Calculated properties

Q: What does GLLB-SC give for InAl4BN6 (Cm) (at 3 GPa)?
A: The CBM effective mass is 0.35 m_e.

Q: What does GGA-PBE give for ordered Ba0.25Ca1.75ZnS3 (Pm)?
A: The CBM effective mass is 0.53 m_e.

Task: estimate the GGA-PBEsol result for the strontium lead titanium oxide SrPbTi2O6 (P4/mmm) (remark: doubtful).
Answer: CBM effective mass 0.61 m_e

Task: estimate the GGA-PBE result for ordered Hg0.25Zn0.75Te (Cm).
Answer: CBM effective mass 0.05 m_e

Q: What does GGA-PBE give for the tungsten molybdenum oxide W2MoO9 (Cmmm) (+2% axial strain in the [100] direction) (remark: doubtful: the gap is so narrow that the bands may be inverted)?
A: The CBM effective mass is 0.23 m_e.

Task: estimate the GGA-PBE result for Li6Hf2O7 (C2/c) (+2.4% uniaxial strain along [100], other dimensions held).
Answer: CBM effective mass 0.81 m_e

Task: estimate the GGA-PBEsol result for the yttrium scandium indium nitride YSc2InN4 (Pmmm) (biaxially strained by +3% in the (100) plane, cell otherwise fixed).
Answer: CBM effective mass 0.28 m_e

Q: What does GGA-PBEsol give for SnSi2O6 (C2)?
A: The CBM effective mass is 0.57 m_e.

Q: What does GGA-PBE give for the lithium niobium bismuth oxide Li2NbBiO6 (R3)?
A: The CBM effective mass is 0.66 m_e.

Q: What does GGA-PBE give for SnCsClI2 (Pmmm) (-1.5% [010] uniaxial strain, lateral dimensions fixed)?
A: The CBM effective mass is 0.81 m_e.

Task: estimate the GGA-PBE result for ordered W0.5Mo0.5SeTe (P-6m2).
Answer: CBM effective mass 0.69 m_e

Task: estimate the GGA-PBE result for ordered Mg0.5Zn0.5SiN2 (P21).
Answer: CBM effective mass 0.35 m_e

Task: estimate the GGA-PBE result for SbP4TaO10 (Pc).
Answer: CBM effective mass 2.10 m_e

Task: estimate the GGA-PBEsol result for ordered Hf0.5Zr0.5GeO4 (I-4) (biaxially strained by +1.6% in the (001) plane, cell otherwise fixed).
Answer: CBM effective mass 0.76 m_e

Task: estimate the rev-vdW-DF2 result for ordered SnS1.5Se0.5 (P3m1).
Answer: CBM effective mass 0.34 m_e

Task: estimate the DFT-LDA result for AlBN2 (Pmm2) (1 GPa).
Answer: CBM effective mass 0.51 m_e

Task: estimate the GGA-PBEsol result for the barium lanthanum niobium oxide Ba2LaNbO6 (C2/m) (+2% equibiaxial strain in (001)).
Answer: CBM effective mass 0.79 m_e

Task: estimate the GGA-PBEsol result for the strontium gallium nitride Sr6GaN5 (P63/mcm) (+1% equibiaxial strain in (0001)) (remark: doubtful: the gap is so narrow that the bands may be inverted).
Answer: CBM effective mass 0.29 m_e

Task: estimate the PW91 result for a 2D slab of GeSb2SeTe3 (in-plane strain: -1.2%, biaxial).
Answer: CBM effective mass 0.11 m_e

Task: estimate the LAK result for SnHfCaPbO6 (F-43m) (remark: doubtful).
Answer: CBM effective mass 0.40 m_e

Q: What does DFT-LDA give for the sodium bismuth fluoride NaBiF4 (R-3m) (remark: doubtful)?
A: The CBM effective mass is 1.38 m_e.

Task: estimate the GGA-PBE result for TiZr2SiO8 (Cmmm) (-3% axial strain in the [100] direction) (remark: doubtful).
Answer: CBM effective mass 1.80 m_e

Task: estimate the PBE+D3(BJ) result for ordered Ga0.25Al0.75As0.75Sb0.25 (Cm) (shear strain of +4.5% between the [001] and [010] directions).
Answer: CBM effective mass 0.31 m_e

Task: estimate the BLYP result for HfZrO4 (Pc) (-4.5% biaxial strain in the (001) plane, other dimensions held).
Answer: CBM effective mass 1.04 m_e

Task: estimate the r²SCAN result for the barium strontium titanium oxide Ba2SrTi3O9 (P4/mmm).
Answer: CBM effective mass 0.63 m_e

Task: estimate the r²SCAN result for the indium gallium nitride InGa5N6 (P3m1) (+1.5% equibiaxial strain in (0001)).
Answer: CBM effective mass 0.15 m_e

Q: What does DFT-LDA give for alpha-Si3N4 (P31c) (+2.4% uniaxial strain along [0001])?
A: The CBM effective mass is 0.76 m_e.
As measured, Si3N4 (amorphous) has an electron mass of 0.5 m_e (film, approximate value).

Q: What does GGA-PBE give for Pb3Ti2SnO9 (Cm) (-0.75% biaxial strain in the (001) plane) (remark: doubtful)?
A: The CBM effective mass is 0.87 m_e.

Task: estimate the GGA-PBEsol result for the barium lead titanium oxide BaPbTi2O6 (Amm2).
Answer: CBM effective mass 0.75 m_e

Task: estimate the GGA-PBEsol result for Zr3Si3N8 (P-6).
Answer: CBM effective mass 0.47 m_e

Q: What does GGA-PBE give for the potassium rhodium chromium fluoride K6RhCrF12 (R-3m) (remark: doubtful)?
A: The CBM effective mass is 6.79 m_e.

Task: estimate the r²SCAN result for wurtzite-stannite Cu2MgSiSe4 (-3% axial strain in the [100] direction).
Answer: CBM effective mass 0.17 m_e